NbTa$_{3}$Hf$_{2}$N$_{6}$ in P-6m2, hexagonal, neutral boron at an interstitial site, simulation box of 48 atoms / DFT-PBEsol / maximum host-atom displacement Δr$_{max}$ 1.546 Å
NiMgO$_{2}$ in R-3m, rhombohedral, neutral hydrogen at an interstitial site, simulation box of 28 atoms / DFT-r2SCAN / maximum host-atom displacement Δr$_{max}$ 0.256 Å
AlIn$_{5}$N$_{6}$ in P3m1, trigonal, neutral oxygen at an interstitial site, simulation box of 36 atoms / DFT-PBE / maximum host-atom displacement Δr$_{max}$ 0.666 Å
Ga2AlPAs2 in Pm, neutral Ga interstitial, 24-atom cell / DFT-PBEsol / maximum host-atom displacement Δr$_{max}$ 0.173 Å
Ti5NbN6 in C2/m, neutral C interstitial, 36-atom cell / DFT-PBEsol / maximum host-atom displacement Δr$_{max}$ 1.316 Å
InCu$_{2}$ScO$_{4}$ in P-3m1, trigonal, neutral oxygen vacancy (site 2 of 2), simulation box of 32 atoms / DFT (LDA) / maximum host-atom displacement Δr$_{max}$ 0.328 Å
Fe in Fm-3m, neutral Fe interstitial, 27-atom cell / DFT-PBEsol (remark: doubtful) / maximum host-atom displacement Δr$_{max}$ 0.924 Å
Ba$_{2}$F$_{2}$BrCl in P4mm, tetragonal, neutral hydrogen at an interstitial site, simulation box of 24 atoms / DFT-PBEsol / maximum host-atom displacement Δr$_{max}$ 0.106 Å